First-principles data

Crystal & Space group & System & Method & Result \\
\hline
KNaPH & P3m1 & -1.5% [11-20] uniaxial strain & hybrid DFT (HSE06) & cell volume per atom 23.1 Å3/atom \\
PdCoNiSi6 & Imm2 & - & DFT (PBEsol) & cell volume per atom 13.6 Å3/atom \\
Mg-Fe-Pd compound MgFePd$_{6}$ & Cmcm & - & DFT (r2SCAN) & cell volume per atom 14.8 Å3/atom \\
Sn$_{5}$Hg$_{2}$Se$_{3}$Te$_{4}$ & Imm2 & - & PET-OMAD-S (machine-learned potential) & wavenumber of the lowest-lying optical phonon at the Brillouin zone centre (negative if imaginary) -25.88 cm-1 \\
Cd$_{2}$ZnS$_{2}$Te & P3m1 & +0.75% [1-100] uniaxial strain & Stillinger-Weber (force field) & energy relative to the unstrained structure 0.405 meV per atom; uniaxial stress σ (positive in tension) 0.665 GPa \\
In2B2Al3As7 & R3m & -3% biaxial strain in the (0001) plane & DFT (r2SCAN) & perpendicular strain ε$_{⊥}$ along the (0001) normal 1.440 % \\
V$_{5}$AgC$_{2}$ (vanadium silver carbide) & Immm & - & DFT (PBEsol) & cell volume per atom 11.5 Å3/atom \\
ordered MgSe$_{0.5}$Te$_{0.5}$ & P-4m2 & - & DFT (PBEsol) & density 3.580 g/cm³; nearest-neighbor distance averaged over all atoms 2.642 Å; unit cell dimension a 4.383 Å; length of lattice vector c 6.161 Å; mean Mg-site bond distance (CN = 4) 2.681 Å \\
Mg7S5SeTe & R3m & - & DFT (r2SCAN) & ΔE$_{f}$ -1.50 eV per atom \\
Pd-Pt-Au-Ag compound Pd$_{2}$Pt$_{7}$AuAg & Cm & +0.5% equibiaxial strain in (010) & DFT (r2SCAN) & N(E) within ~0.4 eV of E$_{F}$ 1.227 states/eV per atom; energy relative to the unstrained structure 0.299 meV per atom; mean biaxial stress (tension positive) 0.552 GPa \\
WMoSi3C5 & R3m & -1.5% biaxial strain in the (0001) plane & DFT (r2SCAN) & cell volume per atom 11.1 Å3/atom \\
NpNi$_{2}$Ge$_{2}$ (neptunium nickel germanide) & P4/mmm & uniaxially strained by +1.5% along [001], zero transverse strain & hybrid DFT (HSE06) & largest local magnetic moment (spin contribution) 3.277 μ_B \\
Li$_{5}$PO$_{5}$ & C2/m & - & HSE06+BSE & lowest direct exciton binding energy 1.123 eV; photon energy of the first optically allowed exciton resonance 4.582 eV; refractive index at 589 nm including excitonic effects 1.793 \\
Au-Ag-Cu-Sn compound AuAg$_{4}$CuSn$_{4}$ & Pm & +0.5% equibiaxial strain in (100) & DFT (r2SCAN) & N(E) within ~0.2 eV of E$_{F}$ 0.296 states/eV per atom \\
BaAl2HfO6 & R-3 & - & DFT (PBEsol) & cell volume per atom 14.2 Å3/atom \\
InGa6P3As4 & R3m & +2% biaxial strain in the (0001) plane & PET-OMAD-S+D3(BJ) (machine-learned potential) & energy relative to the unstrained structure 8.056 meV per atom; mean biaxial stress (tension positive) 2.936 GPa \\